Simulation summary

Q: What does WC give for TaMnIrRh (space group Pmmm)?
A: The density of states within about 0.4 eV of the Fermi energy is 0.781 states/eV per atom, the electron spin polarization in an energy window around E_F is -26.07 % and the largest atomic spin magnetic moment is 2.140 Bohr magnetons.

Task: estimate the BLYP result for TaNb5N6 (space group #187).
Answer: density of states within about 0.4 eV of the Fermi energy 0.219 states/eV per atom

Q: What does r²SCAN give for V2Ru3Zn (space group P4/mmm)?
A: The density of states within about 0.4 eV of the Fermi energy is 0.654 states/eV per atom.

Q: What does r²SCAN give for VAl (space group #65)?
A: The density of states within about 0.4 eV of the Fermi energy is 0.647 states/eV per atom.

Task: estimate the BLYP result for Ca2NiRh (space group #71).
Answer: density of states within about 0.4 eV of the Fermi energy 0.553 states/eV per atom

Task: estimate the GGA-PBEsol result for RhCu2In (space group #65).
Answer: density of states within about 0.4 eV of the Fermi energy 0.295 states/eV per atom

Task: estimate the HSE result for MgZn3Zr4Rh4 (space group #107).
Answer: density of states within about 0.4 eV of the Fermi energy 0.452 states/eV per atom

Q: What does r²SCAN+rVV10 give for Sc4TiVNi6 (space group #12) (lattice fixed to that of Sc4TiVPd6)?
A: The density of states within about 0.4 eV of the Fermi energy is 0.899 states/eV per atom.

Task: estimate the r²SCAN result for NbSnO4 (space group #198).
Answer: density of states within about 0.4 eV of the Fermi energy 0.199 states/eV per atom

Q: What does SCAN give for CoNi3Si8 (space group #221) ([110] axis strained uniaxially by -2.25%)?
A: The density of states within about 0.4 eV of the Fermi energy is 0.149 states/eV per atom.

Task: estimate the r²SCAN+rVV10 result for MnFePt2Ni4 (space group #21).
Answer: density of states within about 0.4 eV of the Fermi energy 0.782 states/eV per atom, electron spin polarization in an energy window around E_F -55.60 % and largest atomic spin magnetic moment 3.730 Bohr magnetons

Task: estimate the LDA result for BaCaMo4O8 (space group #38) ([001] axis strained uniaxially by +2.4%).
Answer: density of states within about 0.4 eV of the Fermi energy 0.325 states/eV per atom

Q: What does LDA give for HfRuSb (space group F-43m)?
A: The density of states within about 0.4 eV of the Fermi energy is 1.016 states/eV per atom.

Task: estimate the r²SCAN result for Sr2Au4ZnAgAl4 (space group #12) (at 1 GPa).
Answer: density of states within about 0.4 eV of the Fermi energy 0.301 states/eV per atom

Q: What does mBEEF give for W2S3Se (space group Imm2) (on the lattice of Sn2S3Se)?
A: The density of states within about 0.4 eV of the Fermi energy is 0.549 states/eV per atom.

Q: What does HSEsol give for Sc2SiSe (space group #12)?
A: The density of states within about 0.4 eV of the Fermi energy is 0.178 states/eV per atom.